Calculated properties

We ran optB88-vdW//rev-vdW-DF2 on the reaction Mo((CH3)3CN)2Cl2* → Mo(CH3C(CH2)(CH3)N)((CH3)3CN)Cl2* + H* on Mo(110) precovered with 3.4 C2H5 per nm² (in-plane cell area 1.75 nm²) (remark: the same calculation in rev-vdW-DF2 missed its lab check on clean surfaces' barriers; it may split as it lands) and found that its activation barrier from the adsorbed reactant is 0.90 eV. When the band of the Si-N stretch of NH2 bonded to Si (mixed with the motion of the slab's own bonds; the higher in wavenumber of 2 such; 3 modes per cell) at the reacting site after the step Ru(dmbd)(CO)3 → Ru(dmbd)(CO)2* + CO (dmbd = 2,3-dimethylbutadiene) on β-Si3N4(0001) with 6.0 NH2/nm² and 6.0 NH/nm² (in-plane cell area of 1.5 nm²) is calculated with r²SCAN+rVV10 (remark: not checked against measurements; the product may have lower forms), the infrared intensity (per cell, field normal to the surface) is 62 km/mol. We ran r²SCAN on P-substituted ZnSe (F-43m, 3.12% P occupancy on the Se site, 6.9×10²⁰ cm⁻³) (periodic arrangement of neutral dopant atoms, cell size and shape as in the undoped r2SCAN bulk) (remark: the same calculation in HSE06 missed its lab check) and found that its change from spin-orbit coupling in the optical effective mass (undoped host with as many holes in rigid bands) is 22 %. When the conversion of the ethyl ligand to ethylidene, Ru(C2H5)Cp(CO)2* → Ru(CH3CH)Cp(CO)2* + H*, on Ru(10-15) bearing 8.9 NH per nm² (in-plane cell area 1.69 nm²) is calculated with harmonic transition-state theory on rev-vdW-DF2 (remark: this method missed its lab check on clean surfaces' barriers; may be too fast, as any rise to the separated fragments isn't counted), the log10 of the forward rate constant in s⁻¹ (200 °C) is 12.9, the log10 of the forward rate constant in s⁻¹ (300 °C) is 12.9, the log10 of the forward rate constant in s⁻¹ (400 °C) is 12.9 and the log10 of the reaction probability per collision from the gas (300 °C, if the layer doesn't block it) is 0.0. We ran binary-encounter-Bethe (BEB) theory on G0W0 levels//ωB97X-D3(BJ) on gaseous Ga(OEt)2 (name: diethoxogallium) (remark: not checked against measurements) and found that its total electron-impact ionization cross section at 10 eV is 0.148 Å², its total electron-impact ionization cross section at 12 eV is 0.758 Å², its total electron-impact ionization cross section at 15 eV is 2.41 Å², its total electron-impact ionization cross section at 20 eV is 6.29 Å², its total electron-impact ionization cross section at 30 eV is 12.0 Å² and its total electron-impact ionization cross section at 50 eV is 17.1 Å². When Rh(hfac)(CO)2 adsorbed on Rh(211) precovered with 5.6 NH per nm² (1.78 nm² cell, hfac: hexafluoroacetylacetonate) is calculated with RPBE//rev-vdW-DF2 (remark: the same calculation in rev-vdW-DF2 missed its lab check on clean surfaces; it binds differently on the clean surface), the change in adsorption energy from the clean surface (positive if weaker) is 1.76 eV. When gaseous AlH2(AsH3) (name: (arsine)dihydridoaluminium) is calculated with G0W0@ωB97X-D3(BJ)//ωB97X-D3(BJ) (remark: not checked against measurements), the binding energy of occupied level 7 (counted from the highest, with levels of like energy grouped) is 14.3 eV and the binding energy of occupied level 8 (counted from the highest, with levels of like energy grouped) is 21.9 eV. We ran HSE on an Er-on-Ti substitution in lead zirconate titanate 50/50 [R3m] (remark: this charge state isn't settled) and found that its distance from the Er atom to its nearest neighbour, O (charge 0) is 2.15 Å, its displacement of the Er atom from the lattice site (charge 0) is 0.09 Å, its distance from the Er atom to its nearest neighbour, O (charge -1) is 2.14 Å and its displacement of the Er atom from the lattice site (charge -1) is 0.03 Å. We ran HSE06 + transition-state theory with r²SCAN prefactors on interstitial H in amorphous In-Ga oxide (In:Ga = 1:1) (180-atom sample no. 6) (remark: a learned potential made the glass; the activation energy is too high, to judge by measurements) and found that its log10 of the defect's diffusivity in cm²/s (charge +1, at 100 °C) is -19.9. When an O atom (bonded to 2 In and 1 Ga; 3.97 Å from the defect) at an O vacancy (charge +2; the missing O was bonded to 4 In; nearest metals In at 2.2 Å, In at 2.3 Å, In at 2.3 Å, In at 2.5 Å and In at 3.6 Å) in amorphous indium gallium oxide with an atomic In:Ga ratio of 2:1 is calculated with LAK on r²SCAN geometries (remark: such values missed their lab check; a learned potential made the glass), the quadrupole coupling C_Q of ¹⁷O is 4.17 MHz. When an O vacancy with added S (charge 0; 5.3 Å into the amorphous Al2O3 from the interface; nearest its centre are S at 0.0 Å, Al at 2.2 Å and Al at 2.3 Å) in a stack of Al2O3 on InGaZnO4 (both amorphous) is calculated with PBEsol on HSE06 geometries (remark: atoms' shifts narrowly missed their lab check; one small model of the interface), the initial-state O 1s binding-energy shift caused by the defect (one atom 2.9 Å from the defect's centre) is -0.03 eV, the initial-state O 1s binding-energy shift caused by the defect (one atom 3.0 Å from the defect's centre, the lower in value of 2 sorts there) is -0.12 eV, the initial-state O 1s binding-energy shift caused by the defect (one atom 3.0 Å from the defect's centre, the higher in value of 2 sorts there) is 0.29 eV, the initial-state O 1s binding-energy shift caused by the defect (mean over 2 atoms 3.1 Å from the defect's centre, the lower in value of 2 sorts there) is 0.04 eV, the initial-state O 1s binding-energy shift caused by the defect (one atom 3.1 Å from the defect's centre, the higher in value of 2 sorts there) is 0.29 eV and the initial-state Al 2p binding-energy shift caused by the defect (one atom 3.2 Å from the defect's centre) is 0.17 eV. We ran r²SCAN+rVV10 on the reaction Si-O + CH3OH → Si-OCH3 + H-O of one molecule with one Si-O bond in Si28B6P4O75 glass (a borophosphosilicate with Si, B and P in the atomic proportions 14:3:2) (product of attack on a representative 1.61 Å Si–O bond, attacked Si initially coordinated by 4 O, leaving O by 2 Si at 137° to that bond) (remark: the glass is a bond-switching model) and found that its Bader charge of the attacked Si is 3.25 e, its Bader charge of the leaving O is -1.45 e, its Bader charge of the molecule's O is -1.39 e and its Bader charge of the transferred H is 0.65 e. When the gas-phase ligand exchange ZnCl2 + Al(N(CH3)2)3 → Zn(N(CH3)2)Cl + Al(N(CH3)2)2Cl is calculated with PW6B95-D3(BJ)//ωB97X-D3(BJ) (remark: not checked against measurements), the reaction enthalpy at 298 K is 34.2 kJ/mol. When the surface reaction SiH2I2* → SiH2I* + I* over IrSi(011), Si-terminated, axes b < a < c, with a preadsorbed Cl density of 8.9 per nm² (in-plane cell area 1.57 nm²) is calculated with RPBE//rev-vdW-DF2 (remark: any barrier to entering the layer is left out; DFT didn't follow the whole path), the energy of the transition state relative to the gas-phase reactant is 2.44 eV. We ran r²SCAN on interstitial hydrogen in amorphous tin zinc oxide (Sn:Zn = 1:1) (site average) (remark: a learned potential made the glass; not checked against measurements; the RPA puts such levels lower in energy; some of its traps are shallow in r2SCAN, and may ionise in a larger cell) and found that its transition level below conduction band (+1/-1) is -0.84 eV and its transition level below conduction band (+1/-1, after any downhill hop at each charge) is -0.84 eV. When substitutional Co in cubic diamond (carbon) (charge -2, spin 3/2, about Td symmetry, nucleus: C with 4 C at 1.54 Å, 4.62 Å from the atom with the most spin, mean of 4 alike) is calculated with r²SCAN on HSE06 geometries, the net spin on the atom (in its Voronoi cell) is 0.002 electrons. When Sc/W co-substituted Pca2₁ Hf0.5Zr0.5O2 (Sc on 6.25% of cation sites, W on 3.12% of cation sites) (all stresses relaxed to zero, one SQS model Zr15Hf14Sc2WO64, homogeneous (not domain-wall) switching with polar and spacer layers swapped) is calculated with HSE06 on r²SCAN+rVV10 geometries (remark: another path to the same state is lower), the theoretical band gap (at the transition state) is 4.43 eV. When a lattice P atom given an initial recoil energy in indium(III) phosphide [F-43m] (4-fold coordinated by In, 144 atoms in the cell, 0 K, knock-on direction ≈3° from [100] and 52° from an outward bond vector, In atom 4.5 Å ahead and 1.9 Å off that line) is calculated with r²SCAN molecular dynamics (remark: not checked against measurements), the energy stored in the relaxed damage (after a recoil of 10.9 eV) is 5.86 eV and the energy stored in the relaxed damage (after a recoil of 11.9 eV) is 6.03 eV. We ran DD-PBE0 on HSE06 geometries on C on N's site next to O on N's site in wurtzite AlN [P63mc] (charge +1, spin 1/2, about C1 symmetry) and found that its net spin on all the Al atoms is 0.14 electrons, its net spin on all the C atoms is 0.61 electrons, its net spin on all the N atoms is 0.25 electrons and its net spin on all the O atoms is 0.00 electrons. When a surface Co atom (bonded to H and 9 Co; level with the adsorbate-free surface's top heavy atom; one of 3 alike) beside reacted HI (split into I (on Co) and H (on Co)) on bare Co(0001) (coverage 1.19 per nm²) is calculated with RPBE ΔSCF on r²SCAN+rVV10 geometries (remark: its lab check passed, but had no case like this; other products may be lower; about the mean of a spin-split line), the core-level Co 2p3/2 binding-energy shift (relative to the substrate's own line) is -0.13 eV. We ran G0W0@ωB97X-D3(BJ)//ωB97X-D3(BJ) on gaseous Co(SiCl3)(CO)3 (name: tricarbonyl(trichlorosilyl)cobalt) (remark: not checked against measurements) and found that its binding energy of occupied level 7 (counted from the highest, with levels of like energy grouped) is 12.3 eV, its binding energy of occupied level 8 (counted from the highest, with levels of like energy grouped) is 12.9 eV, its binding energy of occupied level 9 (counted from the highest, with levels of like energy grouped) is 13.6 eV, its binding energy of occupied level 10 (counted from the highest, with levels of like energy grouped) is 14.4 eV, its binding energy of occupied level 11 (counted from the highest, with levels of like energy grouped) is 14.7 eV and its binding energy of occupied level 12 (counted from the highest, with levels of like energy grouped) is 15.3 eV. When a Ga dangling bond (backed by three N) with Si in place of the Ga (charge 0; 0.5 Å into the Al0.25Ga0.75N from the interface at the metal face (0001) of Al0.25Ga0.75N; nearest its centre are Si at 0.0 Å, N at 1.9 Å and N at 1.9 Å) in a stack of SiO2 on the polar faces of Al0.25Ga0.75N is calculated with PBEsol on HSE06 geometries (remark: atoms' shifts narrowly missed their lab check; one small model of the interface), the initial-state Ga 2p binding-energy shift caused by the defect (one atom 3.2 Å from the defect's centre) is 0.12 eV, the initial-state O 1s binding-energy shift caused by the defect (one atom 3.2 Å from the defect's centre) is 0.22 eV, the initial-state Al 2p binding-energy shift caused by the defect (one atom 3.3 Å from the defect's centre, the lower in value of 2 sorts there) is 0.05 eV, the initial-state Al 2p binding-energy shift caused by the defect (one atom 3.3 Å from the defect's centre, the higher in value of 2 sorts there) is 0.14 eV, the initial-state Ga 2p binding-energy shift caused by the defect (mean over 2 atoms 3.3 Å from the defect's centre) is 0.05 eV and the initial-state N 1s binding-energy shift caused by the defect (one atom 3.4 Å from the defect's centre) is -0.06 eV. We ran r²SCAN on TaAl3 [I4/mmm] (D022 structure, in shear on (110) along [1-11], other stresses relaxed) (remark: past the first instability in r2SCAN) and found that its true shear stress (at 21% shear strain) is 15.5 GPa and its true shear stress (at 24.5% shear strain) is 15.2 GPa. When the band of the bend of IrH bonded to 9 Ir (the lower in wavenumber of 2 such; one mode per cell) at the reacting site after the step GeH4 → GeH3* + H* on bare Ir(111) (1.0 nm² cell) is calculated with rev-vdW-DF2 (remark: such values missed their lab check in r2SCAN+rVV10; the product may have lower forms), the harmonic wavenumber is 383 cm-1.